First-principles data

r2SCAN+rVV10//rev-vdW-DF2 run on the reaction Ru(dmpd)2* + O* → Ru(dmpd)* + CH3C(CH2)CHC(CH3)CH2O* on Ru(0001), dmpd: 2,4-dimethylpentadienyl (remark: the same calculation in rev-vdW-DF2 missed its lab check; only an estimate, as no saddle converged) finished: ΔE‡ from the separately adsorbed reactants = 0.93 eV
LAK on r2SCAN geometries run on amorphous InGaZnO4 of low density (4.75 g/cm³), In atom (bonded to 6 O; 2.82 Å from the defect) at interstitial H (charge -1; as a hydroxyl; nearest metals In at 2.7 Å, In at 2.8 Å, In at 2.8 Å, Ga at 2.8 Å and Ga at 2.9 Å) (remark: such values missed their lab check, which had only other elements; a learned potential made the glass; it may ionize in a larger cell; metals trap two of the electrons, and in HSE06 such forms are almost never as stable as charge +1; includes a lasting rearrangement of the glass) finished: ¹¹⁵In quadrupolar coupling constant C_Q = 190 MHz
RPBE//rev-vdW-DF2 run on surface reaction Mo(PF)F2_ads → Mo(PF)F_ads + F_ads on single-crystal Mo(110) finished: barrier height from the adsorbed reactant to the transition state = 0.37 eV
r2SCAN-D4//ωB97X-D3(BJ) run on gas-phase dissociative electron attachment e⁻ + RuCpH(CO) → RuH(CO) + Cp⁻ (remark: not checked against measurements) finished: thermochemical threshold at 0 K = 1.96 eV
r2SCAN+rVV10 run on pristine Cu(111), surface Cu atom (bonded to 9 Cu, and to Cl of the adsorbate; level with the adsorbate-free surface's top heavy atom; one of 6 alike) beside intact adsorbed MoOCl4, adsorbed at a surface density of 1.14 × 10¹⁴ per cm² (remark: at best metastable, as a reacted form is lower) finished: shortest Cu–Cu bond length = 2.49 angstrom, longest Cu-Cu bond distance = 2.56 angstrom, bond length between surface Cu and adsorbate Cl = 2.44 angstrom
PBEsol ΔSCF on r2SCAN+rVV10 geometries run on monoclinic HfO2(-111) fluorinated to 18.3 F atoms/nm², C atom (bonded to O and 2 C; one of 2 alike) of intact adsorbed hexafluoroacetylacetone (enol), adsorbed at a surface density of 0.76 × 10¹⁴ per cm² (remark: its lab check passed, but had no case like this; the surface is metastable, as it has a lower form; a bond of the surface opens) finished: C 1s core ionization energy (relative to the vacuum level of the surface with no adsorbate, calibrated using one experimental peak) = 294.27 eV
PBE0-D3(BJ)//ωB97X-D3(BJ) run on gas-phase dissociative electron attachment e⁻ + PH(OMe) → P(OMe)⁻ + H (remark: not checked against measurements) finished: thermochemical threshold at 0 K = 2.41 eV
rev-vdW-DF2 run on SiHN(CH3)2(ads) → SiN(CH3)2(ads) + H(ads) on Si-terminated NbSi2(10-12) (remark: not checked against measurements) finished: Δ_rE for separately adsorbed species = -0.25 eV
r2SCAN+rVV10 run on amorphous SiOCN network in which 11% of the atoms are hydrogen (simulation cell Si40O40N18C10H14), one CH4 molecule, bottleneck in one amorphous cell, ringed by 9 Si, 6 N and 3 O atoms, centred 1.74 Å from the closest atom of the unperturbed matrix, shortest contact d(H–H) = 1.84 Å, at the TS (remark: the glass is a bond-switching model) finished: molecular Bader charge = -0.01 e, internuclear distance of the longest bond in the molecule = 1.092 angstrom, largest shift in position of a host atom = 0.75 angstrom, strain energy of the glass network = 0.43 eV
ωB97M-V//ωB97X-D3(BJ) run on the gas-phase dissociative electron attachment e⁻ + B(SiMe3)Cl2 → B(SiMe3)Cl⁻ + Cl (remark: not checked against measurements; a ground state's spin is unsure) finished: thermochemical threshold at 0 K = 4.53 eV
r2SCAN on HSE06 geometries run on monoclinic Ga2O3, defect pair of a silicon-on-gallium substitution and a gallium monovacancy (Si_Ga–V_Ga), charge -1, spin 1/2, on the Ga site with 4 O at a mean 1.84 Å and the Ga site with 4 O at a mean 1.84 Å, about Cs symmetry, nucleus: Ga with 4 O at 1.83 to 1.87 Å, 4.14 Å from the atom with the most spin, mean of 2 alike (remark: this charge is never the stable one; the sign means little, as η is near 1) finished: ⁶⁹Ga quadrupole coupling constant = 15.8 MHz
LDA run on a parallel bilayer of MoSe2 in AbA BcB stacking, at +1% biaxial strain, sites lettered from the bottom, anions in capitals (remark: not checked against measurements) finished: VBM relative to the vacuum level above = -5.265 eV, E_CBM − E_vac (top side) = -4.221 eV